Calculated properties

Q: What does DD-RSH-CAM give for a Mg interstitial defect in cubic Dy2O3 (remark: this charge state isn't settled)?
A: The minimum Mg–O interatomic distance in charge state -2 is 2.10 angstrom.